First-principles data

formula & symmetry & case & theory & result \\
\hline
rhombohedral MoTa₄ & R-3m & - & HSE03 & density of states within about 0.2 eV of the Fermi level 0.905 states/eV per atom \\
hexagonal YInO₂ & P6₃/mmc & in the unit cell of InBiO₂ & rev-vdW-DF2 & density of states within about 0.2 eV of the Fermi level 0.190 states/eV per atom \\
tetragonal Mo₄W₂TaAg & P4/mmm & - & DFT (LDA) & density of states within about 0.2 eV of the Fermi level 0.714 states/eV per atom \\
gamma-CuTi & P4/nmm & [100], [001] shear strain component = +4.5% & DFT-HSE06 & density of states within about 0.2 eV of the Fermi level 0.420 states/eV per atom; mean Fermi velocity 4.811 10⁵ m/s; energy relative to the unstrained cell 7.308 meV/atom; shear stress 3.873 GPa \\
hexagonal AgPt₄La & P-6m2 & - & DFT-HSE06 & density of states within about 0.2 eV of the Fermi level 0.398 states/eV per atom \\
tetragonal AuNi₂La₃ & P4/mmm & in the unit cell of Y₃Ni₂Au & DFT-HSE06 & density of states within about 0.2 eV of the Fermi level 0.676 states/eV per atom \\
orthorhombic Mo₃Nb₂Ti & Cmm2 & - & DFT (LDA) & density of states within about 0.2 eV of the Fermi level 1.023 states/eV per atom \\
tetragonal ZnAu₂InBa & I-4m2 & - & WC & density of states within about 0.2 eV of the Fermi level 0.542 states/eV per atom \\